Calculations on the reaction Si-O + H2O → Si-OH + H-O of one molecule with one Si-O bond in amorphous Si4O5N2 (at one 1.62 Å bond picked as typical, with the attacked Si bonded to 3 O and 1 N, and the leaving O to 2 Si at an angle of 124° to the bond) with PBE0-D3(BJ) on r2SCAN+rVV10 geometries (remark: not checked against measurements; a learned potential made the glass) yield an encounter complex energy relative to the infinitely separated molecule and glass of -0.48 eV. Calculations on the reaction P-O + H2 → P-H + H-O of one molecule with one P-O bond in borophosphosilicate glass (Si28B6P4O75, B:P:Si = 3:2:14) (one site selected for a low-lying product, d(P–O) = 1.57 Å, ∠P–O–Si = 163°, attacked P with 4 O neighbors, leaving O with 1 P and 1 Si) with r2SCAN on r2SCAN+rVV10 geometries (remark: not checked against measurements; the glass is a bond-switching model) yield an encounter complex energy relative to the infinitely separated molecule and glass of -0.01 eV. Calculations on the reaction Si-H + HF → Si-F + H2 of one molecule with one Si-H bond in hydrogenated amorphous silicon carbide (SiC:H) with 42% H (modelled as Si40C44H60) (at one 1.49 Å bond picked for a low transition state, with the attacked Si bonded to H at 1.49, C at 1.85, C at 1.93 and C at 1.97 Å, and the leaving H to 1 Si) with r2SCAN on r2SCAN+rVV10 geometries (remark: not checked against measurements; the glass is a bond-switching model) yield an encounter complex energy relative to the infinitely separated molecule and glass of -0.21 eV. Calculations on the reaction Si-H + H2 → Si-H + H2 of one molecule with one Si-H bond in a-SiCN:H (39 at.% H, Si36N22C28H54) (one 1.49 Å bond chosen for a low-energy saddle point, first coordination shell 1 H + 2 N + 1 C around the attacked Si and 1 Si around the leaving H) with rev-vdW-DF2 on r2SCAN+rVV10 geometries (remark: not checked against measurements; the glass is a bond-switching model) yield an encounter complex energy relative to the infinitely separated molecule and glass of -0.13 eV. With r2SCAN on r2SCAN+rVV10 geometries, we obtain for the reaction Si-O + HF → Si-F + H-O of one molecule with one Si-O bond in a-SiO2 (for one representative 1.62 Å Si–O bond, attacked Si coordinated by 4 O, leaving O by 2 Si, Si–O–Si angle 128°) (remark: not checked against measurements; a learned potential made the glass) an encounter complex energy relative to the infinitely separated molecule and glass of -0.23 eV. Calculations on the reaction Si-Si + HF → Si-F + H-Si of one molecule with one Si-Si bond in silicon-rich hydrogenated amorphous silicon nitride (SiN:H) with 13% H (modelled as Si52N56H16) (at one 2.6 Å bond picked for a low transition state, with the attacked Si bonded to 2 N and 2 Si, and the leaving Si to 1 N and 3 Si at angles of 109°, 112° and 126° to the bond) with r2SCAN+rVV10 (remark: not checked against measurements; the glass is a bond-switching model) yield an encounter complex energy relative to the infinitely separated molecule and glass of -0.73 eV. Calculations on the reaction Si-C + HF → Si-F + H-C of one molecule with one Si-C bond in amorphous silicon oxycarbide with 9% C and no H (modelled as Si42C10O64) (at one 1.89 Å bond picked as typical, with the attacked Si bonded to 2 O and 2 C, and the leaving C to 4 Si at angles of 84°, 103° and 112° to the bond) with r2SCAN+rVV10 (remark: not checked against measurements; the glass is a bond-switching model) yield an encounter complex energy relative to the infinitely separated molecule and glass of 0.07 eV. With rev-vdW-DF2 on r2SCAN+rVV10 geometries, we obtain for the reaction Si-C + H2O → Si-OH + H-C of one molecule with one Si-C bond in a-SiCN:H (21 at.% H, Si46N32C26H28) (at one 1.92 Å bond picked for a low transition state, with the attacked Si bonded to 1 H, 1 N and 2 C, and the leaving C to 1 H and 3 Si at angles of 97°, 112° and 133° to the bond) (remark: not checked against measurements; the glass is a bond-switching model; this glass's gap and easiest reactions may be those of defects) an encounter complex energy relative to the infinitely separated molecule and glass of -0.49 eV. Calculations on the reaction Si-O + HCl → Si-Cl + H-O of one molecule with one Si-O bond in 7 at.% F-doped silica glass (SiOF) modeled as Si36F8O68 (local geometry of one site selected for a low transition state: Si–O 1.62 Å, Si–O–Si 131°, 4 O nearest neighbours at the attacked Si, 2 Si at the leaving O) with r2SCAN on r2SCAN+rVV10 geometries (remark: not checked against measurements; the glass is a bond-switching model) yield an encounter complex energy relative to the infinitely separated molecule and glass of -0.10 eV. With PBE0-D3(BJ) on r2SCAN+rVV10 geometries, we obtain for the reaction Si-O + H2O → Si-OH + H-O of one molecule with one Si-O bond in amorphous SiOCN (hydrogen content 11 at.%, cell composition Si40O40N18C10H14) (scission of a representative 1.62 Å bond, with 3 O and 1 N around the attacked silicon and 2 Si subtending 120° at the leaving oxygen) (remark: not checked against measurements; the glass is a bond-switching model) an encounter complex energy relative to the infinitely separated molecule and glass of -0.60 eV. Calculations on the reaction Si-O + HCl → Si-Cl + H-O of one molecule with one Si-O bond in OSG (SiCOH) with a Si-CH2-Si to Si-O-Si ratio of 1:3 (Si32C16O48H32 cell) (for one 1.63 Å Si–O bond selected for low transition-state energy, attacked Si coordinated by 3 O and 1 C, leaving O by 2 Si, Si–O–Si angle 130°) with rev-vdW-DF2 on r2SCAN+rVV10 geometries (remark: not checked against measurements; the glass is a bond-switching model) yield an encounter complex energy relative to the infinitely separated molecule and glass of -0.48 eV. Calculations on the reaction Si-OH + H2O → Si-OH + H2O of one molecule with one Si-OH bond in OH-containing amorphous SiO2 (OH/Si molar ratio 1/6, cell composition Si36O75H6) (one site selected for a low-lying product, d(Si–O) = 1.62 Å, ∠Si–O–H = 116°, attacked Si with 4 O neighbors, leaving O with 1 H and 1 Si) with r2SCAN on r2SCAN+rVV10 geometries (remark: not checked against measurements; the glass is a bond-switching model) yield an encounter complex energy relative to the infinitely separated molecule and glass of 0.12 eV. Calculations on the reaction Si-O + NH3 → Si-NH2 + H-O of one molecule with one Si-O bond in amorphous Al2SiO5 (at one 1.66 Å bond picked as typical, with the attacked Si bonded to 4 O, and the leaving O to 1 Si and 2 Al at angles of 106° and 116° to the bond) with r2SCAN+rVV10 (remark: not checked against measurements; a learned potential made the glass; other bonds change too; the search is unsure in glasses with a metal) yield an encounter complex energy relative to the infinitely separated molecule and glass of -0.73 eV. With r2SCAN on r2SCAN+rVV10 geometries, we obtain for the reaction Si-O + HF → Si-F + H-O of one molecule with one Si-O bond in amorphous Si2N2O (at one 1.64 Å bond picked as typical, with the attacked Si bonded to 1 O and 3 N, and the leaving O to 2 Si at an angle of 114° to the bond) (remark: not checked against measurements; a learned potential made the glass) an encounter complex energy relative to the infinitely separated molecule and glass of 0.09 eV. With r2SCAN on r2SCAN+rVV10 geometries, we obtain for the reaction Si-CH3 + HF → Si-F + CH4 of one molecule with one Si-CH3 bond in methyl-terminated OSG (SiCOH) with Me/Si = 1.0 (Si22C22O33H66 cell) (single typical site: bond length 1.84 Å, Si under attack with 3 O and 1 C neighbors, departing C with 3 H and 1 Si neighbors and angles to the bond of 110°, 111° and 113°) (remark: not checked against measurements; the glass is a bond-switching model) an encounter complex energy relative to the infinitely separated molecule and glass of -0.42 eV. Calculations on the reaction Si-CH3 + HCl → Si-Cl + CH4 of one molecule with one Si-CH3 bond in amorphous organosilicate dielectric (SiCOH) averaging 0.33 methyl groups per silicon atom (simulated as Si30C10O55H30) (single typical site: bond length 1.83 Å, Si under attack with 3 O and 1 C neighbors, departing C with 3 H and 1 Si neighbors and angles to the bond of 109°, 111° and 112°) with r2SCAN on r2SCAN+rVV10 geometries (remark: not checked against measurements; the glass is a bond-switching model) yield an encounter complex energy relative to the infinitely separated molecule and glass of 0.00 eV. With r2SCAN+rVV10, we obtain for the reaction B-C + NH3 → B-NH2 + H-C of one molecule with one B-C bond in amorphous SiBCN (hydrogen content 8 at.%, cell composition Si28B24N54C8H10) (single typical site: bond length 1.57 Å, B under attack with 2 N and 1 C neighbors, departing C with 2 B and 2 Si neighbors at 108°, 113° and 114° to the bond) (remark: not checked against measurements; the glass is a bond-switching model; this glass's gap and easiest reactions may be those of defects) an encounter complex energy relative to the infinitely separated molecule and glass of -0.33 eV. With PBE0-D3(BJ) on r2SCAN+rVV10 geometries, we obtain for the reaction Hf-O + HF → Hf-F + H-O of one molecule with one Hf-O bond in amorphous Hf2Si2O5N2 (at one 2.04 Å bond picked for a low transition state, with the attacked Hf bonded to 2 N and 3 O, and the leaving O to 3 Hf at angles of 100° and 143° to the bond) (remark: not checked against measurements; a learned potential made the glass; the search is unsure in glasses with a metal) an encounter complex energy relative to the infinitely separated molecule and glass of -0.75 eV. Calculations on the reaction Si-CH3 + HF → Si-F + CH4 of one molecule with one Si-CH3 bond in porous organosilica glass (SiCOH) with Me/Si = 2/3 (simulation cell: Si27C18O45H54) (single typical site: bond length 1.84 Å, Si under attack with 3 O and 1 C neighbors, departing C with 3 H and 1 Si neighbors and angles to the bond of 111°, 111° and 111°) with rev-vdW-DF2 on r2SCAN+rVV10 geometries (remark: not checked against measurements; the glass is a bond-switching model) yield an encounter complex energy relative to the infinitely separated molecule and glass of -0.18 eV. With rev-vdW-DF2 on r2SCAN+rVV10 geometries, we obtain for the reaction Si-Si + HF → Si-F + H-Si of one molecule with one Si-Si bond in a-SiO_x with x = 1.5 (simulation cell: Si44O66) (single site chosen for a low-energy TS: bond length 2.42 Å, Si under attack bound to 2 O and 2 Si, departing Si bound to 2 O and 2 Si with angles of 101°, 105° and 125° to that bond) (remark: not checked against measurements; the glass is a bond-switching model) an encounter complex energy relative to the infinitely separated molecule and glass of -0.34 eV. With PBE0-D3(BJ) on r2SCAN+rVV10 geometries, we obtain for the reaction B-O + HF → B-F + H-O of one molecule with one B-O bond in Si30B8O72 model of borosilicate glass with four B for every 15 Si (attack on B in one BO3 unit, breaking a representative 1.36 Å bond to the O that bridges 1 B and 1 Si at 145°) (remark: not checked against measurements; the glass is a bond-switching model) an encounter complex energy relative to the infinitely separated molecule and glass of -0.37 eV. With PBE0-D3(BJ) on r2SCAN+rVV10 geometries, we obtain for the reaction Si-H + H2O → Si-OH + H2 of one molecule with one Si-H bond in silicon (amorphous, hydrogenated, 10 at.% H, cell formula H12Si108) (at one 1.5 Å bond picked for a low transition state, with the attacked Si bonded to H at 1.50, Si at 2.30, Si at 2.32 and Si at 2.32 Å, and the leaving H to 1 Si) (remark: not checked against measurements; a learned potential made the glass; some cells of the glass have a lower form) an encounter complex energy relative to the infinitely separated molecule and glass of -0.44 eV. Calculations on the reaction Si-O + H2O → Si-OH + H-O of one molecule with one Si-O bond in amorphous La2Si2O7 (at one 1.59 Å bond picked as typical, with the attacked Si bonded to 4 O, and the leaving O to 1 Si and 2 La at angles of 95° and 119° to the bond) with r2SCAN+rVV10 (remark: not checked against measurements; a learned potential made the glass; other bonds change too; the search is unsure in glasses with a metal) yield an encounter complex energy relative to the infinitely separated molecule and glass of 0.12 eV. Calculations on the reaction Si-O + H2O → Si-OH + H-O of one molecule with one Si-O bond in a-Na2Si2O5 (single site picked for low TS energy, d(Si–O) = 1.57 Å, attacked Si coordination 4 O, leaving O coordination 1 Si + 3 Na, angles to the bond at that O = 119°, 119°, 120°) with PBE0-D3(BJ) on r2SCAN+rVV10 geometries (remark: not checked against measurements; a learned potential made the glass; other bonds change too; the search is unsure in glasses with a metal) yield an encounter complex energy relative to the infinitely separated molecule and glass of -1.10 eV. Calculations on the reaction Si-H + NH3 → Si-NH2 + H2 of one molecule with one Si-H bond in a-SiN:H with 20 at.% H (Si44N62H26 model) (at one 1.48 Å bond selected for a low transition-state energy, attacked Si coordinated by H (1.48 Å) and three N (1.78, 1.81 and 1.82 Å), leaving H by 1 Si) with PBE0-D3(BJ) on r2SCAN+rVV10 geometries (remark: not checked against measurements; the glass is a bond-switching model) yield an encounter complex energy relative to the infinitely separated molecule and glass of -0.69 eV. Calculations on the reaction Hf-O + H2 → Hf-H + H-O of one molecule with one Hf-O bond in a-HfO2 (at one Hf–O–Hf linkage of 140°, 1.91 Å breaking bond selected for a low-energy final state, target Hf bonded to 6 O, leaving O to 2 Hf) with PBE0-D3(BJ) on r2SCAN+rVV10 geometries (remark: not checked against measurements; a learned potential made the glass; other bonds change too; the search is unsure in glasses with a metal) yield an encounter complex energy relative to the infinitely separated molecule and glass of 0.76 eV.